Computed values

Compound & System & Theory & Remark & Result \\
\hline
amorphous Y2O3 & La on Y's site & DFT-HSE06 & this method failed its lab check; a learned potential made the glass; the carrier often lies away from the defect & standard deviation over sites of the +1/0 transition level above the valence band edge 0.21 eV; standard deviation over sites of the 0/-1 transition level above the valence band edge 0.14 eV \\
non-crystalline Ti₀.₇₁Nb₀.₂₉O₂.₁₄₅ & - & r2SCAN+rVV10 & a learned potential made the glass; this method failed its lab check; its conductivities tend to be low & Allen-Feldman thermal conductivity at 600 K 1.24 W/(m K) \\
non-crystalline In₀.₄₅Sn₀.₂₉Ga₀.₂₆O₁.₆₄₅ & - & r2SCAN with HSE06's shift & a learned potential made the glass & n(633 nm) 2.078 \\
non-crystalline B₀.₅₇Mg₀.₁₉Al₀.₁₈Si₀.₀₆O₁.₄₃₅ & - & r2SCAN+rVV10 & a learned potential made the glass & electronic dielectric constant 2.39; ε(0) 5.26 \\